First-principles data

Q: What does r2SCAN give for HfVP [#62]?
A: The total magnetic moment per atom is 0.0 μB per atom.

Q: What does r2SCAN give for CaCu<sub>2</sub> [#191]?
A: The V/N is 19 Å3/atom.

Task: estimate the PBE+U result for MoFeO4F [C2/c].
Answer: theoretical minimum direct energy gap 2.29 eV

Q: What does a fit to the RPA's screening (on r2SCAN's bands) give for LuAlB<sub>2</sub>O<sub>6</sub> [#15]?
A: The inverse screening length is 1.55 Å⁻¹.